formula	case	theory	remark	quadrupole coupling constant C_Q of ¹¹⁵In [MHz]	asymmetry parameter of the nuclear quadrupole interaction
a-InGaZnO4 at a low density of 4.75 g/cm³	In atom (bonded to 4 O; 1.98 Å from the defect) at an O vacancy (charge +2; the missing O was bonded to 1 In and 2 Ga; nearest metals In at 2.0 Å, Ga at 2.7 Å, Ga at 3.0 Å, Ga at 3.2 Å and Ga at 3.7 Å)	r2SCAN	such values missed their lab check, which had only other elements; a learned potential made the glass; includes a lasting rearrangement of the glass	284	0.85